DFT results

SiGeS2Se2 in P21 / rVV10 / energy of formation: -0.43 eV per atom
TaAu3 in Pmmn / DFT-PBEsol / energy of formation: -0.07 eV per atom
BaSr3Br4I4 in I4mm / TPSS (remark: doubtful: it includes the strain energy of another functional's geometry) / energy of formation: -2.08 eV per atom
ZrTaRu2 in P4/mmm / DFT-HSE06 / energy of formation: -0.67 eV per atom
Al2B4As3Sb3 in P3m1 / r2SCAN+SOC / energy of formation: 0.04 eV per atom
BaSrPdMg in R3m / optB86b-vdW / energy of formation: -0.34 eV per atom
Mg4ZnCd3Ga4 in P-43m / DFT-PBEsol / energy of formation: 0.00 eV per atom
Pt5Ag in Cmmm / r2SCAN+SOC (remark: doubtful: it includes the strain energy of another functional's geometry) / energy of formation: 0.02 eV per atom
Mo2RuCu in Cmmm / DFT-r2SCAN / energy of formation: 0.16 eV per atom
Ga2Al2BP5 in R3m / PET-OMat-S (machine-learned potential) / energy of formation: -0.34 eV per atom
K2O in Pnma / DFT-r2SCAN / energy of formation: -1.16 eV per atom [experiment: K2O (Fm-3m): formation enthalpy = -361.5 kJ/mol (298 K)]
LiYTeSe in R3m / SevenNet-0+D3(BJ) (machine-learned potential) / energy of formation: -1.55 eV per atom
Al3B2P5 in R3m / vdW-DF2 (remark: doubtful: it includes the strain energy of another functional's geometry) / energy of formation: -0.45 eV per atom
Ba4ZnCd in Cmmm / r2SCAN+SOC / energy of formation: -0.20 eV per atom
Ta3NbV2N6 in P-6 / DFT-r2SCAN / energy of formation: -1.24 eV per atom
Mg3RhGa2 in Immm / r2SCAN+rVV10 / energy of formation: -0.34 eV per atom